First-principles data

Q: What does r2SCAN give for CaCeMnFeO6 (space group P21)?
A: The mass per unit volume is 5.72 g/cc, the cohesive energy of the solid is 5.82 eV/atom and the total density of states (TDOS) at EF is 0.551 per eV per atom.

Q: What does HSE06 give for In3Al5As8 (space group Pm)?
A: The net spin moment is 0.00 μB/atom.

Task: estimate the r2SCAN result for Ba3SrAl2Os2O12 (space group #224).
Answer: net spin moment 0.00 μB/atom

Q: What does r2SCAN+rVV10 give for YAl3S6 (space group #9) (no spin)?
A: The mass per unit volume is 2.67 g/cc and the cohesive energy of the solid is 4.84 eV/atom.